Simulation summary

tetragonal RhNiLaAsP (P4/nmm) by r²SCAN => electrons per atom (filled shells, La 5d) 2.3, electrons per atom (filled shells, La 4f) 0.2, band centre from the Fermi level (filled shells, La 4f) -2.27 eV, electrons per atom (filled shells, Ni 3d) 8.8, band centre from the Fermi level (filled shells, Ni 3d) -2.42 eV, electrons per atom (filled shells, Rh 4d) 8.3
monoclinic HfTl$_2$Sb$_2$O$_6$ (C2/m) by r2SCAN+rVV10 => electron mass within layers 0.30 m_e, electron density of states mass 0.49 m_e, effective density of conduction states at 300 K 8.6e+18 per cm³, distance to the next conduction band 1.47 eV, hole mass 0.58 m_e, hole mass within layers 0.66 m_e
cubic Cs$_2$YbFeC$_6$N$_6$ (Fm$\bar{3}$m) by r²SCAN => mean Bader charge (Cs) 0.92 e, mean Bader charge (Yb) 1.79 e, mean Bader charge (Fe) 1.05 e, mean Bader charge (C) 0.81 e, mean Bader charge (N) -1.59 e
delta-MoN (P6$_3$mc) by r²SCAN => reflectance (450 nm) 51 %, reflectance (550 nm) 52 %, reflectance (633 nm) 58 %, reflectance (650 nm) 59 %
triclinic C$_{17}$H$_{13}$ClN$_2$O (P$\bar{1}$) by r2SCAN+rVV10 => electrons per atom (filled shells, N 2p) 3.4, band centre from the valence band top (filled shells, N 2p) -5.38 eV, electrons per atom (filled shells, Cl 3p) 5.1, band centre from the valence band top (filled shells, Cl 3p) -3.93 eV
rhombohedral ordered Ba$_{0.8}$Sr$_{0.2}$SnO$_3$ (R$\bar{3}$m) by r²SCAN => electron density of states mass 0.20 m_e, effective density of conduction states at 300 K 2.3e+18 per cm³, distance to the next conduction band 2.20 eV, hole mass 2.1 m_e, hole density of states mass 5.3 m_e, effective density of valence states at 300 K 3.1e+20 per cm³
trigonal MnCl$_2$ (P$\bar{3}$m1) by r2SCAN+U+rVV10 => mean electron mass 1.80 electron masses
monoclinic W$_3$Nb$_2$B$_2$ (C2/m) by r²SCAN => interband ε2 (0.5 eV) 60, interband ε2 (0.75 eV) 51, interband ε2 (1 eV) 47, interband ε2 (1.25 eV) 40, interband ε2 (1.5 eV) 34, interband ε2 (2 eV) 25